Calculated properties

[r2SCAN] cubic BC in #225: density = 3.27 g/cm³, energy above competing phases = 1622 meV/atom, cohesive energy = 5.35 eV/atom, states at Fermi level = 0.21 per eV per atom
[r2SCAN+U] Fe5Ti2WO12 in P1: density = 5.76 g/cm³
[r2SCAN] tetragonal Hf3RuOs2 in #123: density = 16.61 g/cm³, energy above competing phases = 1 meV/atom, cohesive energy = 7.77 eV/atom, states at Fermi level = 0.14 per eV per atom
[r2SCAN] TiCd2Sb in P4/nmm: density = 7.41 g/cm³, energy above competing phases = 167 meV/atom, cohesive energy = 2.46 eV/atom, states at Fermi level = 0.45 per eV per atom
[PBEsol] cubic CaPtGe in #198: density = 7.71 g/cm³, energy above competing phases = 86 meV/atom, states at Fermi level = 0.208 per eV per atom
[r2SCAN] ZrNb2Ge6 in C222: density = 7.85 g/cm³, energy above competing phases = 45 meV/atom, cohesive energy = 5.05 eV/atom, states at Fermi level = 0.21 per eV per atom
[r2SCAN] hexagonal Re3CN in #186: density = 17.40 g/cm³, energy above competing phases = 65 meV/atom, cohesive energy = 7.02 eV/atom, states at Fermi level = 0.45 per eV per atom
[r2SCAN+U] Ti5V2O13 in P-1: density = 4.36 g/cm³, energy above competing phases = 17 meV/atom
[r2SCAN] trigonal ScHfPS2 in #156: density = 4.78 g/cm³, energy above competing phases = 89 meV/atom, cohesive energy = 5.66 eV/atom
[r2SCAN] orthorhombic Ti2CuB3 in #63: density = 5.50 g/cm³, energy above competing phases = 1 meV/atom, cohesive energy = 6.17 eV/atom, states at Fermi level = 0.22 per eV per atom
[r2SCAN+U] tetragonal BaNd2MnO5 in #140: density = 6.85 g/cm³, energy above competing phases = 15 meV/atom
[r2SCAN] orthorhombic InAlP2 in #31: density = 3.68 g/cm³, energy above competing phases = 9 meV/atom, cohesive energy = 3.74 eV/atom